With r2SCAN+rVV10, we obtain for the Ti2N (101) (anti-rutile structure)/TiN (001) interface an interfacial work of separation of 2.78 J/m², a W_adh (upper limit 2 × metal surface energy) of 2.78 J/m², an equilibrium contact angle of 56 ° and an interfacial separation of 1.93 Å.